Calculated properties

Al2MnO4 spinel (Fd-3m) by r2SCAN+U => spin magnetic moment of Mn 4.01 Bohr magnetons [lab value: ordered moment = 3.3 μB (spinel, for Mn, neutron diffraction)]
Mn7SiO12 (I41/acd) by HSEsol => spin magnetic moment of Mn 4.24 Bohr magnetons